{"formula": "Cd5ZnSe3Te3", "sg": "Pm, No. 6", "xc": "DFT-LDA", "calculated band gap [eV]": 0.00}
{"formula": "SrMoWS6", "sg": "C2/m", "xc": "HSE", "calculated band gap [eV]": 1.06}
{"formula": "ZrSnSe2Te2", "sg": "P-3m1", "xc": "r²SCAN", "calculated band gap [eV]": 0.00}
{"formula": "C6FI2N3O6", "sg": "C2, No. 5", "case": "at 1 GPa", "xc": "optB88-vdW", "calculated band gap [eV]": 1.55}
{"formula": "AlGa3BN5", "sg": "R3m, No. 160", "xc": "HSE", "calculated band gap [eV]": 3.79}
{"formula": "D022 TaAl3", "sg": "I4/mmm", "xc": "GW (G0W0@PBE)", "calculated band gap [eV]": 0.00, "experimental value": "band gap = 0 eV (metallic, no gap)"}
{"formula": "Ni5Pt6Co", "sg": "Immm, No. 71", "xc": "GGA-PBEsol", "calculated band gap [eV]": 0.00}
{"formula": "Zn2CaO3", "sg": "Pmmn, No. 59", "xc": "PBEsol+D3", "calculated band gap [eV]": 1.72}
{"formula": "GaIn5P4Sb2", "sg": "Cm, No. 8", "xc": "HSE12s", "calculated band gap [eV]": 0.47}
{"formula": "C6HBr2N3O6", "sg": "C2, No. 5", "case": "at 1.5 GPa", "xc": "HSE06+D3", "calculated band gap [eV]": 3.48}
{"formula": "Pd5Mn", "sg": "Amm2, No. 38", "case": "-0.75% uniaxial deformation along [100]", "xc": "r²SCAN", "calculated band gap [eV]": 0.00}
{"formula": "ordered YAl0.25In0.75O3", "sg": "P-1, No. 2", "xc": "GW (G0W0@r2SCAN)", "calculated band gap [eV]": 4.99}
{"formula": "C4Cl6", "sg": "C2/m, No. 12", "xc": "DD-PBE0", "calculated band gap [eV]": 7.67}
{"formula": "GaZn3Y3La", "sg": "R3m, No. 160", "case": "ordered, space group R3m, 25% unlike pairs", "xc": "HSE", "calculated band gap [eV]": 0.00}
{"formula": "VTaSe5", "sg": "P-1, No. 2", "xc": "HSE", "calculated band gap [eV]": 0.00}
{"formula": "ZrRuCoGa", "sg": "F-43m", "xc": "HISS", "remark": "doubtful", "calculated band gap [eV]": 0.60}
{"formula": "Cu3AuPd", "sg": "C2/c, No. 15", "case": "shear strain of +3% between the [010] and [100] directions", "xc": "HSE", "calculated band gap [eV]": 0.00}
{"formula": "CrCs2Br6", "sg": "Fm-3m, No. 225", "case": "+3% uniaxial deformation along [110]", "xc": "WC", "calculated band gap [eV]": 0.00}
{"formula": "Ga7P2As4Sb", "sg": "R3m, No. 160", "case": "at 4 GPa", "xc": "HSE", "calculated band gap [eV]": 0.74}
{"formula": "TaVSiC3", "sg": "P3m1, No. 156", "xc": "BLYP", "calculated band gap [eV]": 0.00}
{"formula": "Sc4C3", "sg": "I-43d, No. 220", "case": "under biaxial strain of -1.6% in the (110) plane", "xc": "r²SCAN", "calculated band gap [eV]": 0.48}
{"formula": "Ru3Co2Rh3", "sg": "Pmm2", "case": "at 5 GPa", "xc": "r²SCAN", "calculated band gap [eV]": 0.00}
{"formula": "TaCs2OI5", "sg": "I4mm, No. 107", "xc": "GW (G0W0@HSE06)", "calculated band gap [eV]": 3.34}
{"formula": "InAsS", "sg": "C2/m, No. 12", "xc": "r2SCAN+D3(BJ)", "calculated band gap [eV]": 1.26}